Computed values

r²SCAN predicts that MgAl2P2 in P63/mmc has a shear modulus (Hill average) of 50.05 GPa, a Young's modulus (Hill average) of 123.8 GPa, an elastic constant C11 of 159.8 GPa, an elastic constant C12 of 42.84 GPa, an elastic constant C13 of 35.51 GPa and an elastic constant C33 of 157.0 GPa.
SevenNet-0 (machine-learned potential) gives La5Pb2O12 in C2/m, monoclinic a shear modulus (Hill average) of 38.00 GPa, a Young's modulus (Hill average) of 102.1 GPa, a Poisson's ratio (Hill average) of 0.344, a longitudinal speed of sound in a polycrystal of 4.846 km/s, a transverse speed of sound in a polycrystal of 2.365 km/s and an elastic Debye temperature of 309.2 K.
PET-OMat-S (machine-learned potential) predicts that CdIn4P4S in R3m, rhombohedral has a shear modulus (Hill average) of 27.86 GPa, a Young's modulus (Hill average) of 71.88 GPa, an elastic constant C11 of 100.3 GPa, an elastic constant C12 of 38.44 GPa, an elastic constant C13 of 31.91 GPa and an elastic constant C33 of 108.5 GPa.
MACE-MPA-0+D3(BJ) (machine-learned potential) gives LiLaO2 in R-3m, rhombohedral (remark: doubtful: the cell is unstable against strain in DFT) a shear modulus (Hill average) of 23.81 GPa, a Young's modulus (Hill average) of 64.30 GPa, an elastic constant C11 of 175.1 GPa, an elastic constant C12 of 77.36 GPa, an elastic constant C13 of 36.09 GPa and an elastic constant C33 of 74.15 GPa.
PBEsol gives K2CdH4 in I4/mmm, tetragonal (on the lattice of K2MgH4) a shear modulus (Hill average) of 17.65 GPa, a Young's modulus (Hill average) of 44.67 GPa, an elastic constant C11 of 59.34 GPa, an elastic constant C12 of 23.42 GPa and an elastic constant C13 of 17.84 GPa.
Stillinger-Weber (force field) gives ordered Zn0.5Hg0.5Se0.5Te0.5 in P3m1, trigonal a shear modulus (Hill average) of 18.22 GPa, a Young's modulus (Hill average) of 48.93 GPa, an elastic constant C11 of 77.69 GPa, an elastic constant C12 of 39.70 GPa, an elastic constant C13 of 37.51 GPa and an elastic constant C33 of 81.94 GPa.
HSE06 gives K2MnBr4 in I4/mmm, tetragonal (remark: not the ground state) a shear modulus (Hill average) of 8.09 GPa, a Young's modulus (Hill average) of 21.16 GPa, an elastic constant C11 of 33.79 GPa, an elastic constant C12 of 7.92 GPa, an elastic constant C13 of 12.11 GPa and an elastic constant C33 of 34.09 GPa.
PBEsol gives Zn3Al2O6 in R3m, rhombohedral a shear modulus (Hill average) of 55.28 GPa, a Young's modulus (Hill average) of 150.2 GPa, an elastic constant C11 of 248.9 GPa, an elastic constant C12 of 154.6 GPa and an elastic constant C13 of 115.0 GPa.
PET-OMat-S (machine-learned potential) predicts that GdAlH6 in R-3m, rhombohedral has a shear modulus (Hill average) of 47.64 GPa, a Young's modulus (Hill average) of 115.6 GPa, an elastic constant C11 of 129.8 GPa, an elastic constant C12 of 25.76 GPa, an elastic constant C13 of 21.22 GPa and an elastic constant C33 of 226.4 GPa.
Stillinger-Weber (force field) gives Zn8S5Se2Te in P3m1 a shear modulus (Hill average) of 34.20 GPa, a Young's modulus (Hill average) of 91.76 GPa, an elastic constant C11 of 156.9 GPa, an elastic constant C12 of 79.46 GPa, an elastic constant C13 of 66.36 GPa and an elastic constant C33 of 134.5 GPa.
PET-OMAD-S (machine-learned potential) predicts that ordered In0.25Ga0.75Sb0.5As0.5 in P3m1, trigonal has a shear modulus (Hill average) of 25.08 GPa, a Young's modulus (Hill average) of 64.47 GPa, an elastic constant C11 of 80.54 GPa, an elastic constant C12 of 35.78 GPa, an elastic constant C13 of 27.37 GPa and an elastic constant C33 of 111.2 GPa.
MACE-MPA-0 (machine-learned potential) gives CeMgPO in R-3m, rhombohedral a shear modulus (Hill average) of 46.57 GPa, a Young's modulus (Hill average) of 117.0 GPa, an elastic constant C11 of 129.1 GPa, an elastic constant C12 of 50.21 GPa, an elastic constant C13 of 53.25 GPa and an elastic constant C33 of 148.7 GPa.
PET-OMat-S (machine-learned potential) predicts that B7N2P5 in I-4m2, tetragonal has a shear modulus (Hill average) of 165.7 GPa, a Young's modulus (Hill average) of 381.7 GPa, an elastic constant C11 of 426.7 GPa, an elastic constant C12 of 30.63 GPa, an elastic constant C13 of 80.25 GPa and an elastic constant C33 of 409.6 GPa.
PET-OMat-S (machine-learned potential) gives AlNb2Mo in Immm a shear modulus (Hill average) of 60.39 GPa, a Young's modulus (Hill average) of 161.0 GPa, a Poisson's ratio (Hill average) of 0.333, a longitudinal speed of sound in a polycrystal of 5.678 km/s, a transverse speed of sound in a polycrystal of 2.842 km/s and an elastic Debye temperature of 368.1 K.
LDA predicts that Ca2CrO3I in P4/nmm, tetragonal has a shear modulus (Hill average) of 35.03 GPa, a Young's modulus (Hill average) of 87.32 GPa, an elastic constant C11 of 194.9 GPa, an elastic constant C12 of 52.51 GPa, an elastic constant C13 of 22.17 GPa and an elastic constant C33 of 50.41 GPa.
EAM (force field) predicts that Fe6PtPdAg2 in P4mm, tetragonal (remark: doubtful: it relaxed to a cell whose proportions differ from the given one's by over 8%) has a shear modulus (Hill average) of 44.38 GPa, a Young's modulus (Hill average) of 120.5 GPa, an elastic constant C11 of 217.9 GPa, an elastic constant C12 of 105.1 GPa, an elastic constant C13 of 136.0 GPa and an elastic constant C33 of 135.5 GPa.
PBEsol gives Mg2SnCdS4 in C2/m, monoclinic (on the lattice of Mg2SnCdSe4) a shear modulus (Hill average) of 22.33 GPa, a Young's modulus (Hill average) of 56.21 GPa, a Poisson's ratio (Hill average) of 0.258, a longitudinal speed of sound in a polycrystal of 4.261 km/s and a transverse speed of sound in a polycrystal of 2.432 km/s.
EAM (force field) predicts that Fe3Ni5 in Cmmm, orthorhombic has a shear modulus (Hill average) of 61.32 GPa, a Young's modulus (Hill average) of 161.8 GPa, a Poisson's ratio (Hill average) of 0.319, a longitudinal speed of sound in a polycrystal of 5.196 km/s, a transverse speed of sound in a polycrystal of 2.679 km/s and an elastic Debye temperature of 399.1 K.
SevenNet-0 (machine-learned potential) predicts that ordered Cs2.5K0.5P in P-6m2, hexagonal has a shear modulus (Hill average) of 3.52 GPa, a Young's modulus (Hill average) of 9.69 GPa, an elastic constant C11 of 16.31 GPa, an elastic constant C12 of 13.10 GPa, an elastic constant C13 of 9.21 GPa and an elastic constant C33 of 20.78 GPa.
PET-OMat-S (machine-learned potential) gives HfMnIrRh in F-43m a shear modulus (Hill average) of 55.94 GPa, a Young's modulus (Hill average) of 151.9 GPa, an elastic constant C11 of 212.3 GPa, an elastic constant C12 of 161.7 GPa, an elastic constant C44 of 94.39 GPa and a Poisson's ratio (Hill average) of 0.358.
PET-OMat-S (machine-learned potential) gives Hf2Ti4PtSb in Pm a shear modulus (Hill average) of 59.34 GPa, a Young's modulus (Hill average) of 153.8 GPa, a Poisson's ratio (Hill average) of 0.296, a longitudinal speed of sound in a polycrystal of 4.556 km/s, a transverse speed of sound in a polycrystal of 2.452 km/s and an elastic Debye temperature of 309.8 K.
SevenNet-0 (machine-learned potential) gives Zr2NiSi3 in P63/mmc, hexagonal a shear modulus (Hill average) of 68.27 GPa, a Young's modulus (Hill average) of 180.8 GPa, an elastic constant C11 of 266.3 GPa, an elastic constant C12 of 131.8 GPa, an elastic constant C13 of 114.4 GPa and an elastic constant C33 of 285.9 GPa.
PET-MAD-S 1.6 (machine-learned potential) predicts that ScInSn in Cmcm, orthorhombic has a shear modulus (Hill average) of 35.22 GPa, a Young's modulus (Hill average) of 88.16 GPa, a Poisson's ratio (Hill average) of 0.252, a longitudinal speed of sound in a polycrystal of 3.994 km/s, a transverse speed of sound in a polycrystal of 2.301 km/s and an elastic Debye temperature of 266.8 K.
r²SCAN gives La3ScPt4 in P4/mmm, tetragonal a shear modulus (Hill average) of 21.20 GPa, a Young's modulus (Hill average) of 59.51 GPa, an elastic constant C11 of 134.4 GPa, an elastic constant C12 of 78.08 GPa, an elastic constant C13 of 84.10 GPa and an elastic constant C33 of 167.0 GPa.